Calculated properties

Q: What does transition-state theory on ωB97M-V//PBE0-D3(BJ) give for the gas-phase reaction P(OEt)3 → P(OH)(OEt)2 + C2H4 (remark: not checked against measurements)?
A: The lg(k∞/s⁻¹) at T = 200 °C is -14.5, the lg(k∞/s⁻¹) at T = 300 °C is -9.6 and the lg(k∞/s⁻¹) at T = 400 °C is -6.1.

Q: What does transition-state theory on CCSD(T)//PBE0-D3(BJ) give for the gas-phase reaction GaH2(NHMe) → GaH3 + HN=CH2 (remark: not checked against measurements)?
A: The lg(k∞/s⁻¹) at T = 200 °C is -5.3, the lg(k∞/s⁻¹) at T = 300 °C is -2.1 and the lg(k∞/s⁻¹) at T = 400 °C is 0.2.

Q: What does transition-state theory on PBE0-D3(BJ) give for the gas-phase reaction Ti(NMe2)3(OEt) → Ti(NMe2)3(OH) + C2H4 (remark: not checked against measurements)?
A: The lg(k∞/s⁻¹) at T = 200 °C is -16.6, the lg(k∞/s⁻¹) at T = 300 °C is -11.3 and the lg(k∞/s⁻¹) at T = 400 °C is -7.6.

Q: What does transition-state theory on CCSD(T)//PBE0-D3(BJ) give for the gas-phase reaction InH2(SMe) → InH + MeSH (remark: not checked against measurements)?
A: The lg(k∞/s⁻¹) at T = 200 °C is -7.0, the lg(k∞/s⁻¹) at T = 300 °C is -3.4 and the lg(k∞/s⁻¹) at T = 400 °C is -0.9.

Q: What does transition-state theory on PBE0-D3(BJ) give for the gas-phase reaction Ga(NHMe)3 → GaH(NHMe)2 + HN=CH2 (remark: not checked against measurements)?
A: The lg(k∞/s⁻¹) at T = 200 °C is -9.3, the lg(k∞/s⁻¹) at T = 300 °C is -5.4 and the lg(k∞/s⁻¹) at T = 400 °C is -2.7.

Task: estimate the transition-state theory on PBE0-D3(BJ) result for the gas-phase reaction GaMe2(NHtBu) → GaMe2(NH2) + Me2C=CH2 (remark: not checked against measurements).
Answer: lg(k∞/s⁻¹) at T = 200 °C -17.8, lg(k∞/s⁻¹) at T = 300 °C -12.3 and lg(k∞/s⁻¹) at T = 400 °C -8.4

Task: estimate the transition-state theory on CCSD(T)//PBE0-D3(BJ) result for the gas-phase reaction GeH3(OiPr) → GeH3(OH) + propene (remark: not checked against measurements).
Answer: lg(k∞/s⁻¹) at T = 200 °C -15.3, lg(k∞/s⁻¹) at T = 300 °C -10.2 and lg(k∞/s⁻¹) at T = 400 °C -6.6

Q: What does transition-state theory on PBE0-D3(BJ) give for the gas-phase reaction GaH2(OiPr) → GaH3 + Me2CO (remark: not checked against measurements; the saddle lies below the separated products)?
A: The lg(k∞/s⁻¹) at T = 200 °C is 1.0, the lg(k∞/s⁻¹) at T = 300 °C is 3.1 and the lg(k∞/s⁻¹) at T = 400 °C is 4.6.

Q: What does transition-state theory on CCSD(T)//PBE0-D3(BJ) give for the gas-phase reaction GeCl3(StBu) → GeCl3(SH) + Me2C=CH2 (remark: not checked against measurements)?
A: The lg(k∞/s⁻¹) at T = 200 °C is -7.3, the lg(k∞/s⁻¹) at T = 300 °C is -3.6 and the lg(k∞/s⁻¹) at T = 400 °C is -0.9.

Q: What does transition-state theory on PBE0-D3(BJ) give for the gas-phase reaction AsH2(iPr) → AsH3 + propene (remark: not checked against measurements)?
A: The lg(k∞/s⁻¹) at T = 200 °C is -13.7, the lg(k∞/s⁻¹) at T = 300 °C is -8.9 and the lg(k∞/s⁻¹) at T = 400 °C is -5.6.

Q: What does transition-state theory on ωB97M-V//PBE0-D3(BJ) give for the gas-phase reaction ZrCl3(OMe) → ZrHCl3 + HCHO (remark: not checked against measurements; the saddle lies below the separated products)?
A: The lg(k∞/s⁻¹) at T = 200 °C is -13.9, the lg(k∞/s⁻¹) at T = 300 °C is -9.0 and the lg(k∞/s⁻¹) at T = 400 °C is -5.6.

Q: What does transition-state theory on CCSD(T)//PBE0-D3(BJ) give for the gas-phase reaction Mo(OMe)6 → MoH(OMe)5 + HCHO (remark: not checked against measurements)?
A: The lg(k∞/s⁻¹) at T = 200 °C is -9.8, the lg(k∞/s⁻¹) at T = 300 °C is -5.8 and the lg(k∞/s⁻¹) at T = 400 °C is -3.0.

Q: What does transition-state theory on r2SCAN-D4//PBE0-D3(BJ) give for the gas-phase reaction SiH3(OH) → SiH2 + H2O (remark: not checked against measurements; the saddle lies below the separated products)?
A: The lg(k∞/s⁻¹) at T = 200 °C is -21.4, the lg(k∞/s⁻¹) at T = 300 °C is -15.3 and the lg(k∞/s⁻¹) at T = 400 °C is -11.0.

Task: estimate the transition-state theory on CCSD(T)//PBE0-D3(BJ) result for the gas-phase reaction Zr(NMe2)3(NEtMe) → Zr(NHMe)(NMe2)3 + C2H4 (remark: not checked against measurements).
Answer: lg(k∞/s⁻¹) at T = 200 °C -17.1, lg(k∞/s⁻¹) at T = 300 °C -11.8 and lg(k∞/s⁻¹) at T = 400 °C -8.1

Q: What does transition-state theory on CCSD(T)//PBE0-D3(BJ) give for the gas-phase reaction SiH3(NEt2) → SiH(NEt2) + H2 (remark: not checked against measurements)?
A: The lg(k∞/s⁻¹) at T = 200 °C is -15.0, the lg(k∞/s⁻¹) at T = 300 °C is -10.0 and the lg(k∞/s⁻¹) at T = 400 °C is -6.5.

Task: estimate the transition-state theory on r2SCAN-D4//PBE0-D3(BJ) result for the gas-phase reaction SiMe3(OMe) → SiHMe3 + HCHO (remark: not checked against measurements).
Answer: lg(k∞/s⁻¹) at T = 200 °C -20.4, lg(k∞/s⁻¹) at T = 300 °C -14.6 and lg(k∞/s⁻¹) at T = 400 °C -10.5

Task: estimate the transition-state theory on ωB97M-V//PBE0-D3(BJ) result for the gas-phase reaction Sn(iPr)Cl3 → SnHCl3 + propene (remark: not checked against measurements).
Answer: lg(k∞/s⁻¹) at T = 200 °C -21.9, lg(k∞/s⁻¹) at T = 300 °C -15.7 and lg(k∞/s⁻¹) at T = 400 °C -11.4

Task: estimate the transition-state theory on CCSD(T)//PBE0-D3(BJ) result for the gas-phase reaction Ga(vinyl)3 → GaH(vinyl)2 + C2H2 (remark: not checked against measurements).
Answer: lg(k∞/s⁻¹) at T = 200 °C -11.0, lg(k∞/s⁻¹) at T = 300 °C -6.6 and lg(k∞/s⁻¹) at T = 400 °C -3.5

Task: estimate the transition-state theory on CCSD(T)//PBE0-D3(BJ) result for the gas-phase reaction AlMe2(NiPr2) → AlMe2(NHiPr) + propene (remark: not checked against measurements).
Answer: lg(k∞/s⁻¹) at T = 200 °C -18.2, lg(k∞/s⁻¹) at T = 300 °C -12.7 and lg(k∞/s⁻¹) at T = 400 °C -8.8

Q: What does transition-state theory on ωB97M(2)//ωB97M-V give for the gas-phase reaction AlH2(vinyl) → AlH + C2H4 (remark: not checked against measurements)?
A: The lg(k∞/s⁻¹) at T = 200 °C is -18.7, the lg(k∞/s⁻¹) at T = 300 °C is -13.1 and the lg(k∞/s⁻¹) at T = 400 °C is -9.2.

Q: What does transition-state theory on ωB97M-V//PBE0-D3(BJ) give for the gas-phase reaction Ge(NEtMe)2 → Ge(NHMe)(NEtMe) + C2H4 (remark: not checked against measurements)?
A: The lg(k∞/s⁻¹) at T = 200 °C is -18.1, the lg(k∞/s⁻¹) at T = 300 °C is -12.5 and the lg(k∞/s⁻¹) at T = 400 °C is -8.6.

Task: estimate the transition-state theory on CCSD(T)//PBE0-D3(BJ) result for the gas-phase reaction Ta(nPr)F4 → TaHF4 + propene (remark: not checked against measurements; the saddle lies below the separated products).
Answer: lg(k∞/s⁻¹) at T = 200 °C -1.7, lg(k∞/s⁻¹) at T = 300 °C 0.8 and lg(k∞/s⁻¹) at T = 400 °C 2.6

Task: estimate the transition-state theory on r2SCAN-D4//PBE0-D3(BJ) result for the gas-phase reaction In(OMe)3 → InH(OMe)2 + HCHO (remark: not checked against measurements).
Answer: lg(k∞/s⁻¹) at T = 200 °C -0.8, lg(k∞/s⁻¹) at T = 300 °C 1.7 and lg(k∞/s⁻¹) at T = 400 °C 3.4

Q: What does transition-state theory on ωB97M(2)//PBE0-D3(BJ) give for the gas-phase reaction TiCl3(OiPr) → TiHCl3 + Me2CO (remark: not checked against measurements; the saddle lies below the separated products; a structure keeps a stray imaginary mode)?
A: The lg(k∞/s⁻¹) at T = 200 °C is -10.3, the lg(k∞/s⁻¹) at T = 300 °C is -6.1 and the lg(k∞/s⁻¹) at T = 400 °C is -3.2.

Q: What does transition-state theory on ωB97M-V//PBE0-D3(BJ) give for the gas-phase reaction ZnH(OSiMe3) → Zn + SiMe3(OH) (remark: not checked against measurements)?
A: The lg(k∞/s⁻¹) at T = 200 °C is -18.5, the lg(k∞/s⁻¹) at T = 300 °C is -12.9 and the lg(k∞/s⁻¹) at T = 400 °C is -9.0.

Task: estimate the transition-state theory on ωB97M-V//PBE0-D3(BJ) result for the gas-phase reaction W(NEt2)6 → W(NHEt)(NEt2)5 + C2H4 (remark: not checked against measurements).
Answer: lg(k∞/s⁻¹) at T = 200 °C -17.1, lg(k∞/s⁻¹) at T = 300 °C -11.7 and lg(k∞/s⁻¹) at T = 400 °C -7.8

Q: What does transition-state theory on CCSD(T)//PBE0-D3(BJ) give for the gas-phase reaction SnMe3(nPr) → SnHMe3 + propene (remark: not checked against measurements)?
A: The lg(k∞/s⁻¹) at T = 200 °C is -22.0, the lg(k∞/s⁻¹) at T = 300 °C is -15.8 and the lg(k∞/s⁻¹) at T = 400 °C is -11.4.

Q: What does transition-state theory on PBE0-D3(BJ)//ωB97M-V give for the gas-phase reaction Ti(NHMe)4 → TiH(NHMe)3 + HN=CH2 (remark: not checked against measurements; the saddle lies below the separated products)?
A: The lg(k∞/s⁻¹) at T = 200 °C is -9.1, the lg(k∞/s⁻¹) at T = 300 °C is -5.3 and the lg(k∞/s⁻¹) at T = 400 °C is -2.7.

Q: What does transition-state theory on ωB97M-V//PBE0-D3(BJ) give for the gas-phase reaction GeH3(tBu) → GeH2 + isobutane (remark: not checked against measurements)?
A: The lg(k∞/s⁻¹) at T = 200 °C is -13.9, the lg(k∞/s⁻¹) at T = 300 °C is -9.0 and the lg(k∞/s⁻¹) at T = 400 °C is -5.6.

Task: estimate the transition-state theory on PBE0-D3(BJ) result for the gas-phase reaction BiH2(NEtMe) → BiH3 + MeN=CHMe (remark: not checked against measurements).
Answer: lg(k∞/s⁻¹) at T = 200 °C -13.2, lg(k∞/s⁻¹) at T = 300 °C -8.6 and lg(k∞/s⁻¹) at T = 400 °C -5.3

Q: What does transition-state theory on ωB97M-V//PBE0-D3(BJ) give for the gas-phase reaction Sn(OMe)2 → SnH(OMe) + HCHO (remark: not checked against measurements; the saddle lies below the separated products)?
A: The lg(k∞/s⁻¹) at T = 200 °C is -2.6, the lg(k∞/s⁻¹) at T = 300 °C is 0.2 and the lg(k∞/s⁻¹) at T = 400 °C is 2.3.

Task: estimate the transition-state theory on ωB97M(2)//PBE0-D3(BJ) result for the gas-phase reaction Si(iPr)F3 → SiHF3 + propene (remark: not checked against measurements).
Answer: lg(k∞/s⁻¹) at T = 200 °C -26.5, lg(k∞/s⁻¹) at T = 300 °C -19.5 and lg(k∞/s⁻¹) at T = 400 °C -14.7